Calculated properties

FeBO3 in Pnma was studied in r²SCAN+U, where its G-modulus equals 91 GPa and its Young's modulus E equals 234 GPa. As measured, FeBO3 (trigonal, R-3c) has a shear modulus of 115.1 GPa (298 K, Hill average from measured single-crystal stiffnesses, Brillouin scattering).

Within r²SCAN, LiScTl in P63/mmc is found to have a G-modulus of 31 GPa and a Young's modulus E of 77 GPa.

Pt5Ga3 in Cmmm was studied in r²SCAN, where its G-modulus equals 51 GPa and its Young's modulus E equals 142 GPa.

NbIrSi in Pnma was studied in r²SCAN, where its G-modulus equals 133.6 GPa and its Young's modulus E equals 343 GPa.

Zr3BiN in Cmcm was studied in r²SCAN, where its G-modulus equals 54 GPa and its Young's modulus E equals 142 GPa.

NdTcB2O8 in P-1 (without spin polarization) was studied in r²SCAN+rVV10, where its G-modulus equals 19.7 GPa and its Young's modulus E equals 47.9 GPa.

Within r²SCAN, CaPd2AuSb in P4/nmm is found to have a G-modulus of 32 GPa and a Young's modulus E of 86 GPa.

Within r²SCAN+rVV10, CsAgCdO2 in P2/c is found to have a G-modulus of 14 GPa and a Young's modulus E of 37 GPa.

Within r²SCAN, Ge3As2 in C2/m is found to have a G-modulus of 26 GPa and a Young's modulus E of 62 GPa.

La3RhAu4Zn in Amm2 (without spin polarization) was studied in r²SCAN, where its G-modulus equals 17 GPa and its Young's modulus E equals 47 GPa.

Na2Mg3C9Cl8 in P-3m1 was studied in r²SCAN+rVV10, where its G-modulus equals 30 GPa and its Young's modulus E equals 77 GPa.

SrNi4Ge3 in P4/mmm was studied in r²SCAN, where its G-modulus equals 38 GPa and its Young's modulus E equals 102 GPa.